Computed values

When a neutral H interstitial in SnMoTe4 [P-6m2] (24-atom cell) is calculated with DFT-HSE06, the electronic density of states near the Fermi level (within about 0.4 eV) is 0.297 states/eV per atom.
We ran MS2 on Fe substituting for Al in RhGa4Al [I4/mcm] (25% Fe) and found that its electronic density of states near the Fermi level (within about 0.4 eV) is 0.384 states/eV per atom, its spin polarisation near the Fermi level is -2.03 %, its cell spin magnetic moment is 2.523 μ_B and its maximum site-projected spin moment is 2.430 μ_B.